DFT results

formula; space group; case; method; remark; result
GaN; -; F at an interstitial site complexed with Li substituting for Ga, charge -2, spin 1/2, about Cs symmetry, nucleus: N with 4 Ga at 1.93 to 1.97 Å, 2.76 Å from the atom with the most spin; HSE06; -; p-projected spin magnetization within the atom's PAW sphere 0.048 electrons
diffusion of the pair of substitutional Al and a vacancy on Si sites along the (112)[1-10] symmetric tilt grain boundary in C11b WSi2; -; -; r2SCAN; not checked against measurements; "energy barrier to migration along [1-10] 2.18 eV; energy barrier to migration along [11-1] 2.84 eV; lowest-direction migration energy relative to bulk 1.51 eV; migration barrier in the easiest direction minus the bulk's, plus the segregation energy -0.09 eV"
Zn-for-Ga substitution at a Ga dangling bond with three N back-bonds near the interface of SiO2 on polar GaN surfaces; -; distance from interface 1 0.6 Å, within GaN, (0001) Ga-face in contact with SiO2; HISS; "one site in one model; a hybrid's energy for a metal is a doubtful reference; not checked against measurements"; passivation reaction energy (negative if exothermic) exchanging atoms with hcp Zn and α-Ga (Fermi level at mid-gap of GaN) 0.63 eV
H-terminated Ge(110) (one H per surface Ge atom); -; etch step (*Ge)(*GeH)2Ge• + NF3(g) → (*Ge)(*GeH)2GeF + NF2(g) (the dangling bond taking F from NF3), computational cell spanning 1.36 nm² in the surface plane; HSE06-D3(BJ)//r2SCAN+rVV10; not checked against measurements; "pre-reaction adsorption energy (negative = favorable) -0.12 eV; reaction energy from separated reactants to separated products -2.30 eV; energy change on forming the adsorbed products from the separated reactants -2.41 eV; desorption energy E_des of the volatile product 0.11 eV"
β-phase Ga2O3 (010) facet with a hydroxyl layer of 5.8 terminally bound and 5.8 bridge-bonded OH per nm²; -; "surface Ga atom (bonded to 4 O, and to O of the adsorbate; 1.9 Å below the adsorbate-free surface's top heavy atom) beside reacted atomic O (turned into HO2 (with OH from the slab, on Ga)), adsorbed at an areal density of 0.73/nm²"; r2SCAN ΔSCF on r2SCAN+rVV10 geometries; "its lab check passed, but had no case like this; other products may be lower"; "gallium 2p3/2 core-electron binding energy shift (ΔCEBE) from the same level in the substrate 0.09 eV; initial-state contribution to the Ga 2p3/2 core-level shift relative to the substrate peak -0.01 eV; final-state component of the Ga 2p3/2 CLS (referenced to the substrate line) 0.10 eV"
amorphous SiOCN with 11% H (modelled as Si40O40N18C10H14); -; reaction Si-C + HCl → Si-Cl + H-C of one molecule with one Si-C bond, at one 2.02 Å bond picked as typical, with the attacked Si bonded to 2 O and 2 C, and the leaving C to 4 Si at angles of 100°, 110° and 122° to the bond, with the molecule beside it, before it reacts; r2SCAN+rVV10; the glass is a bond-switching model; "Bader charge on the attacked Si atom 2.96 e; QTAIM charge of the leaving C atom -2.73 e; atoms-in-molecules (AIM) net charge of the molecule's chlorine -0.53 e; partial charge (Bader) on the transferred H 0.48 e"
atomic Al adsorbed on Rh(211) precovered with 5.6 Al per nm²; -; 1.78 nm² cell; rev-vdW-DF2; -; "Bader charge on the adsorbate (net) 1.04 e; adsorption-induced work function shift Δφ -0.09 eV; highest unscaled harmonic adsorbate frequency ω_max 292 1/cm"
intermediate in the aqueous cleavage of the Si-Si bond of SiH3-SiH3 (a cluster model of silicon) by HF; -; "2 further explicit waters, etchant at 1 mol/L, associative path; at this point: adduct"; ωB97M-V/SMD//B3LYP-D4; -; "Wiberg bond index of the Si–Si bond to the leaving group 0.81; intrinsic atomic orbital (IAO) charge on the Si center 0.73 e; IAO atomic charge on the departing Si atom 0.20 e; new-bond Si–F Wiberg index 0.35"
stack of MoSe2, MoSe2 and WSe2 (bottom to top) in AbA BcB AbA stacking; -; stacking written from the bottom layer up, anion sites capitalized, lattice mismatch fully accommodated by strain; optB86b-vdW; "not checked against measurements; sensitive to the choice of valence shells"; interlayer adhesion energy per interface 24.95 meV Å⁻²
reactant complex of the gas-phase oxidative addition Rh(MeCp) + HBr → RhH(MeCp)Br; -; S = 1; PW6B95-D3(BJ)//ωB97X-D3(BJ); not checked against measurements; relative enthalpy ΔH at 298 K (isolated reactants taken as zero) -57.4 kJ/mol
atomic H adsorbed on Al-terminated γ-TiAl(110) precovered with 7.3 I per nm²; -; 1.37 nm² of surface per periodic cell; rev-vdW-DF2; "the surface itself rearranges; the layer rearranges into a lower form than its reference; an adsorbed state may be short-lived; the search may have missed a lower arrangement of the layer; may include a further rebuilding of the surface"; "shortest H-Ti distance (adsorbate H, surface Ti) 1.89 Å; shortest H-Al distance (adsorbate H, surface Al) 1.93 Å"
free-standing (-111) slab of monoclinic (P21/c) Hf0.5Zr0.5O2 with 6 cation layers; -; Hf and Zr in alternate planes, with 2 H2O taken up on each face, doped with 1 Si for Hf per 44 Å² cell, dopants in the outermost cation layer at the face with the higher vacuum level before doping; r2SCAN+rVV10; "not checked against measurements; includes a lasting rearrangement of the host"; ΔE_sol (reactant α-cristobalite, product m-HfO2) 0.743 eV per Si
cubic Co; Fm-3m; silicon as a solute on the (111) face, unreconstructed stepped (332) surface, 11.3 Å wide terraces, close-packed B steps with triangular microfacets, one step-edge Co replaced by Si every 7.3 Å along the edge; RPBE on rescaled PBEsol geometries; -; magnetic moment on the Si atom 0.1 μ_B
amorphous SiO2 surface at a coverage of 4.1 OH per nm²; -; "Ge atom (in GeH2; bonded to 2 H, and to 2 O of the surface) of the adsorbed product of the step O-H* + O-GeH3* → (O)2GeH2* + H2 (earlier: Ge2H6 binds at O-H and loses GeH3 as GeH4; GeH3 = germyl), adsorbed at an areal density of 0.69/nm²"; HSE06 ΔSCF on r2SCAN+rVV10 geometries; "not checked against measurements; one small patch, and a learned potential made the glass; the surface is metastable, as it has a lower form; a 3p hole stands in for the 3d one; the product may have lower forms"; ΔBE(Ge 3d5/2) vs. Ge bonded to 3 H and Ge in Ge2H6(g) 1.52 eV
trigonal Ni2Al3; P-3m1; I at a vacancy trap on the Ni sublattice, I coordinated by 4 Ni and 5 Al, one Al displaced from its lattice site onto the Ni sublattice; r2SCAN+rVV10 on rescaled r2SCAN geometries; "not checked against measurements; the lowest interstitial has a host atom off its site, which may take a high barrier to reach; in the undisturbed crystal it would dissolve less, bind to vacancies much more strongly and perhaps move faster"; "vacancy trapping energy of interstitial iodine neglecting zero-point energy (positive when trapping is favorable) 1.30 eV; Eb(I–vacancy) for interstitial I (positive = bound, incl. r²SCAN ZPE) 1.30 eV"
reaction intermediate of PtF6 + SiH2I2 → PtF5I + SiH2FI (ligand exchange, gas phase); -; triplet, whose only reacting bonds are the old Pt-F and the new Si-F; PBE0-D3(BJ)//ωB97X-D3(BJ); "not checked against measurements; strong spin-orbit coupling is left out"; relative enthalpy ΔH at 298 K (isolated reactants taken as zero) -261.3 kJ/mol